Calculated properties

zinc-blende GaP (F-43m), at 4 GPa by PBE => effective mass of electrons 0.31 m_e [experiment: GaP (zincblende, F-43m) at ambient pressure: electron mass = 0.35 m_e]
alpha-B (R-3m), -3% biaxial strain in the (0001) plane, other dimensions held by PBEsol => hole effective mass (harmonic mean over directions) 0.243 m_e, strain energy 27.86 meV per atom, mean in-plane stress σ∥ (positive = tensile) -20.57 GPa [experiment: unstrained B (β-rhombohedral, R-3m): hole mass = 1.8 m_e]
tetragonal sodium magnesium arsenide NaMgAs (P4/nmm) by PBEsol => lowest zone-center optical phonon frequency (negative if imaginary) 88.95 cm-1, average κL at 300 K 2.344 W/(m·K), κL (⊥ c, 300 K) 2.782 W/(m·K), c-axis lattice thermal conductivity at 300 K 1.468 W/(m·K), mean phonon thermal conductivity κph at 300 K, excluding phonon-isotope scattering 2.389 W/(m·K)
hcp Hf (P63/mmc), +6.75% shear strain between [1-100] and [11-20] by PET-OMat-S (machine-learned potential) (remark: without LO-TO splitting) => highest Γ-point phonon frequency 94 cm-1
Cs2SnI6 double perovskite by PBEsol (remark: without LO-TO splitting) => highest Γ-point phonon frequency 157 cm-1
MgAl2O4 spinel (Fd-3m) by rigid-ion Morse (force field) => vL (polycrystal) 9.395 km s⁻¹, shear sound speed (polycrystalline) 4.718 km s⁻¹, elastic-constant Debye temperature TD 746.7 K [experiment: longitudinal speed of sound = 9700 m/s (spinel, average value), transverse speed of sound = 5470 m/s (spinel, average value), Debye temperature = 887 K (spinel, from elastic constants)]
2H-SnS2 (P-3m1), +1% biaxial strain in the (0001) plane by PBE+D3 => calculated min. direct gap 1.608 eV [experiment: unstrained SnS2 (CdI2 type, P-3m1): smallest direct gap = 2.88 eV (single crystal, forbidden direct transitions, optical absorption)]
rhombohedral copper indium aluminum oxide Cu2InAlO4 (R-3m) by PBEsol => cell length a 3.069 Å, lattice parameter c 34.61 Å, crystal density 5.875 g/cm3, mean distance to the closest neighbouring atom 1.893 Å